First-principles data

At the DFT (r2SCAN) level, an O atom (bonded to 2 In and 1 Ga at 1.79 to 2.17 Å) (the higher in coupling of 2 such) in amorphous In-Ga mixed oxide with a molar In-to-Ga ratio of 1:2 (defect-free, melt-quenched sample 3) (remark: such values missed their lab check; a learned potential made the glass) shows a ¹⁷O quadrupolar coupling constant C_Q of 5.56 MHz and a η_Q of 0.28.
According to LC-ωPBE-D3(BJ)/SMD//B3LYP-D4, Si-O bond scission in Si(CH3)2(OH)-OSiH3 (low-k SiCOH cluster model) by aqueous HF2⁻ in the presence of NH4⁺ (3 additional explicit water molecules, 1 M preassociated etchant, associative pathway) (remark: this method missed its lab check; the change with temperature is unreliable) has a common logarithm of the transition-state theory (TST) rate per bond per second with 1 molar pre-associated etchant at 80 °C of 0.1.
According to HSE06 on r²SCAN geometries, an O atom (bonded to 3 Ga; to 4 Ga without the defect; 2.42 Å from the defect) at an O vacancy (charge +2; the missing O was bonded to 3 Ga; nearest metals Ga at 1.9 Å, Ga at 1.9 Å, Ga at 2.0 Å, Ga at 3.1 Å and Ga at 3.2 Å) in non-crystalline Ga2O3 (remark: such values missed their lab check; a learned potential made the glass) has a ¹⁷O quadrupolar coupling constant C_Q of 3.03 MHz.
According to HISS, extra O atom at an interstitial site near the amorphous HfO2/amorphous InGaZn4O7 interface (1.0 Å from interface 2 in a-InGaZn4O7, bonded to 2 O for q = +2 and to 2 Hf + 1 Zn for q = -2) (remark: one site in one model; the defect moves or rebonds away from this site; the same calculation in HSE06 missed its lab check) has a Fermi level above the amorphous InGaZn4O7 VBM at which charge states +2 and 0 have equal formation energy of 1.42 eV.
According to RPBE//rev-vdW-DF2, HI* dissociation into H* and I* on F-covered Ru(0001) (11.8 F atoms nm⁻²) (periodic surface cell of 1.02 square nanometres) (remark: the reactant is unbound in this method, so this means little) has an intrinsic activation energy of the surface step, from the adsorbed reactant of 0.60 eV.
According to DFT (r2SCAN), an O atom (bonded to 1 In and 3 Zn at 1.90 to 2.35 Å) in amorphous In-Zn mixed oxide with a molar In-to-Zn ratio of 1:2 (defect-free, melt-quenched sample 5) (remark: such values missed their lab check; a learned potential made the glass) has a ¹⁷O quadrupolar coupling constant C_Q of -1.28 MHz and a η_Q of 0.67.
At the HSE06-D3(BJ)//r²SCAN+rVV10 level, the reaction Sc(Me2amd)3* → Sc vacancy + Sc(Me2amd)3(g) (Me2amd = N,N'-dimethylacetamidinate) at a top Sc atom (originally bonded to 6 F) on ScF3(100) at its sixfold site (1.62 nm² cell) (remark: not checked against measurements; a state may be metastable; includes a rearrangement of the surface; the vacancy's form may be peculiar to r2SCAN+rVV10) shows an energy to desorb the etch product of 3.84 eV.
According to DD-PBE0 on HSE06 geometries, an Y_{Zr}-Al_{Si} pair in zircon-type ZrSiO4 (charge -1, spin 1/2, about Cs symmetry, nucleus: Zr with 8 O at 2.11 to 2.28 Å, 2.28 Å from the atom with the most spin) (remark: the isotropic part is numerically unsure by about 3 MHz; the isotropic part lacks core polarization) has an isotropic ⁹¹Zr HFCC of 8.34 MHz.